[r2SCAN+rVV10] glassy AlN, reaction Al-N + HBr → Al-Br + H-N of one molecule with one Al-N bond, attack at the Al of one AlN4 unit, 1.87 Å bond taken as typical, leaving N shared by 3 Al at 110° and 114° to this bond (remark: this method missed its lab check on reaction energies; a learned potential made the glass; other bonds change too; the search is unsure in glasses with a metal; the molecule falls apart with no barrier; the attacked bond doesn't fully break): Gibbs energy of reaction Δ_rG (25 °C, all partial pressures 1 bar) = 4.06 eV, Gibbs energy of reaction Δ_rG (400 °C, all partial pressures 1 bar) = 4.71 eV, Gibbs energy of reaction Δ_rG (900 °C, all partial pressures 1 bar) = 5.56 eV
[LAK on r2SCAN geometries] amorphous In-Zn-O with In:Zn = 2:1, In atom (bonded to 5 O; 3.75 Å from the defect) at interstitial H (charge -1; as H on metal; nearest metals Zn at 1.7 Å, In at 1.8 Å, Zn at 3.0 Å, In at 3.2 Å and In at 3.3 Å) (remark: such values missed their lab check, which had only other elements; a learned potential made the glass; usually not the lowest form at this charge): ¹¹⁵In NMR quadrupolar coupling parameter C_Q = 270 MHz